{"formula": "amorphous SiO2 with 4.1×10¹⁴ OH/cm²", "case": "reaction [C2H3O2]* + Ru(EtCp)(dmpd) → dmpd* + [C2H3O2]Ru(EtCp)* (Ru(EtCp)(dmpd) = (2,4-dimethylpentadienyl)(ethylcyclopentadienyl)ruthenium) at a full inhibitor layer of acetic acid (bound by AcOH + OH* → C2H3O2* + H2O; 3.4 per nm²), 10 Pa gas pressure, 1.45 nm² cell", "xc": "transition-state theory on ωB97M-V//r²SCAN+rVV10", "remark": "not checked against measurements; a higher saddle may lie on the way; crowded by its periodic images; from a constrained structure, not a true saddle; one patch of a glass that a learned potential made; the slab has a lower form; with estimated vibrations", "log k (base 10, k in s⁻¹) for the surface reaction from the adsorbed state at 250 °C": -15.3}